When intermetallic SrZrPd2 in P4/mmm ((001) biaxial strain, ε = -1%) is calculated with MN12-SX, the computed VBM–CBM gap is 0.00 eV.